With r²SCAN+rVV10, we obtain for Cs2Mg(CO3)2 (R-3m, rhombohedral) a volume of 14.9 A^3/atom.

With r2SCAN, we obtain for LiBaCa (P6_3/mmc, hexagonal) a site magnetic moment (max.) of 0.23 μB, a net magnetization of 0.06 T, an unsigned degree of spin polarisation at EF of 0.0 % and a FM stabilisation energy against the most favourable competing order of 23 meV per magnetic atom.

With PBE, we obtain for LiC2 (P6/mmm, hexagonal) a B0 of 201 GPa.

With PBEsol+U+V, we obtain for Li4Co3CrO8 (R-3m, rhombohedral) (element: Cr) a mean Hubbard parameter U from linear-response calculations of 6.16 eV, an average intersite interaction V with the ligands from linear-response theory of 0.92 eV and a d character of the VBM (PBEsol+U+V) of 18 %.

With r2SCAN, we obtain for CeBeN2 (Cmcm, orthorhombic) a B0 of 187 GPa.

Calculations on hexagonal NiSb with r2SCAN yield an elastic shear modulus of 59 GPa and an E of 153 GPa.

With PBEsol, we obtain for TiWC2 (P6_3/mmc, hexagonal) (compare: mixture) a volume V from the PBE functional revised for solids (PBEsol) of 9.94 A^3/atom and a PBEsol formation energy of -0.601 eV/atom.

Calculations on Y6CoI10 (P-1, triclinic) with r²SCAN+U+rVV10 yield a net magnetization of 0.00 μB/atom.

With PBE, we obtain for SrLaScO4 (Cmc21) a formation energy of -3.26 eV/atom.

Calculations on Li2ZnH4 (Fd-3m, cubic) with HSE06 yield a calculated VBM–CBM gap of 3.88 eV.

With r²SCAN+U, we obtain for CsCoO2 (C2, monoclinic) a density of 5.15 g cm⁻³ and an energy relative to the most stable decomposition products of 30 meV/atom.

With PBE, we obtain for TaRu3Si (Cmcm, orthorhombic) a net magnetization of 0.00 μB/atom.

Calculations on RhSn4 (I4_1/acd, tetragonal) with r2SCAN yield a density of 8.26 g cm⁻³, an energy relative to the most stable decomposition products of 39 meV/atom, a cohesive energy Ec of 3.90 eV/atom and a total density of states (TDOS) at EF of 0.35 per eV per atom.

With HSE06, we obtain for CaAl2F8 (C222, orthorhombic) a calculated VBM–CBM gap of 9.01 eV.

With r2SCAN, we obtain for Y2Mg3ZrSi4 (Amm2) a B0 of 84 GPa.

Calculations on BaAg5 (P6/mmm, hexagonal) with r2SCAN yield a net magnetization of 0.00 μB/atom.

Calculations on La2AgAl (P4/mmm) with r2SCAN yield a net magnetization of 0.00 μB/atom.

With r2SCAN, we obtain for CrRu3Si3Te (R3, rhombohedral) (no spin) an elastic shear modulus of 78 GPa and an E of 203 GPa.

With PBE, we obtain for Li7Al3SiAs (R3m) a calculated VBM–CBM gap of 0.00 eV.

With DD-r²SCANH with spin-orbit coupling, we obtain for TlLuSe2 (R-3m, rhombohedral) a calculated VBM–CBM gap of 1.61 eV.

Calculations on Th2Ni2I (P6_3/mmc, hexagonal) (compare: mixture) with BEEF-vdW against the same mixture yield a ΔE vs. competing-phase mixture (BEEF-vdW) of 70 meV/atom.

With r2SCAN, we obtain for TiBeSi (P-6m2, hexagonal) an elastic shear modulus of 110 GPa and an E of 262 GPa.

Calculations on Fe3V2O8 (R-3m) with r2SCAN yield a volume of 10.9 A^3/atom.

Calculations on Mn3Rh4Al (P4/mmm) with r2SCAN yield a net magnetization of 0.00 μB/atom.